At the r²SCAN+rVV10//rev-vdW-DF2 level, the reaction SiC* → C* + Si* on Si-terminated PtSi(011) (axes b < a < c) (remark: not checked against measurements) shows a reaction energy at infinite separation of the adsorbed species of 0.63 eV.

According to ωB97M-V//ωB97X-D3(BJ), the gas-phase fragmentation [Mo(CO)4(PH3)]⁺ → [Mo(CO)3(PH3)]⁺ + CO (remark: not checked against measurements; far from the other functionals) has an E_diss at 0 K of 1.40 eV.

According to r²SCAN+rVV10, α-quartz SiO2(0001) with 9.7 OH per nm² before adsorption, all in geminal Si(OH)2 pairs, after taking up 5.6 HF per nm² (lateral cell area of 1.44 nm²) (remark: from a provisional projection) has a bond-averaged H-O ICOHP for added H atoms with O coordination number 1 of -9.04 eV and a mean ICOBI per H–O bond, added H with 1 O neighbours of 0.73.

According to RPBE, LiIrAl2 (Fm-3m) (remark: not checked against measurements) has a G/A (ballistic) across (001) of 0.872 ×10¹⁵ S/m², a G/A (ballistic) across (110) of 0.860 ×10¹⁵ S/m², a G/A (ballistic) across (111) of 0.849 ×10¹⁵ S/m² and a ⟨G/A⟩ in the ballistic limit, averaged over all plane normals of 0.864 ×10¹⁵ S/m².

At the r²SCAN on HSE06 geometries level, the Mg-vacancy pair (Mg(Ga)–Va(O)) in beta-Ga2O3 (charge 0, spin 1/2, on the O site with 3 Ga at a mean 1.91 Å and the Ga site with 6 O at a mean 2.00 Å, about C1 symmetry, nucleus: O with 4 Ga at 1.87 to 2.07 Å, 1.87 Å from the atom with the most spin) (remark: this charge is never the stable one; in a test radical the isotropic part was over 25% off the all-electron value) shows a ¹⁷O A_iso of -36.4 MHz and a ¹⁷O anisotropic hfi parameter (A∥ − a)/2 of -6.82 MHz.

At the binary-encounter-Bethe (BEB) theory on Hartree-Fock orbitals with an ωB97M-V threshold level, gaseous Ir(allyl)(CO) (name: (allyl)(carbonyl)iridium) (remark: not checked against measurements; Hartree-Fock's electronic state may differ from DFT's) shows a Maxwell-averaged electron ionisation rate coefficient ⟨σv⟩ at Te = 2 eV of 9.1e-16 m³/s, a Maxwell-averaged electron ionisation rate coefficient ⟨σv⟩ at Te = 3 eV of 5.4e-15 m³/s, a Maxwell-averaged electron ionisation rate coefficient ⟨σv⟩ at Te = 5 eV of 2.8e-14 m³/s and a Maxwell-averaged electron ionisation rate coefficient ⟨σv⟩ at Te = 10 eV of 1.3e-13 m³/s.

At the r²SCAN+rVV10 level, the reaction O-H* + HfCl4 → O-HfCl3* + HCl at a full inhibitor layer of trimethoxy(propyl)silane (bound by Si(nPr)(OMe)3 + H* → SiC5H13O2* + CH4O; 1.6 per nm²) on amorphous Ta2O5 with 4.7 OH/nm² (lateral cell area: 1.27 nm²) (remark: one patch of a glass that a learned potential made; the slab has a lower form) shows a Bader charge of the reacting O atom at the transition state of -1.26 e, a Bader charge of the reacting H atom at the transition state of 0.50 e, a Bader charge of the reacting Hf atom at the transition state of 2.53 e and a Bader charge of the reacting Cl atom at the transition state of -0.60 e.

According to r²SCAN, a free-standing 0.78 nm diameter [110] nanowire of NbP (I41md) (14 atoms per repeat, as Nb7P7, 300 K, current along the wire) (remark: not checked against measurements; magnetic here, unlike the bulk, perhaps spuriously) has a ballistic Landauer conductance of 2.77 G₀, a ballistic conductance per unit area of 0.451 ×10¹⁵ S/m², a per-area ballistic conductance ratio (G/A)/(G/A)_bulk of 6.82, a conductivity ratio σ/σ_bulk assuming equal, constant relaxation times of 5.39 and a majority-spin fraction of the ballistic conductance of 28 %.